{"compound": "a Si vacancy with added 3 H near the interface of amorphous SiO2 on amorphous InGaZnO4", "system": "1.8 Å into the amorphous SiO2 from interface 1", "method": "HISS", "remark": "one site in one model; a metastable level in HSE06; includes a wider rearrangement of the stack; an unsure charge correction; the same calculation in HSE06 missed its lab check", "0/-1 CTL referenced to the VBM of amorphous InGaZnO4 [eV]": 2.00}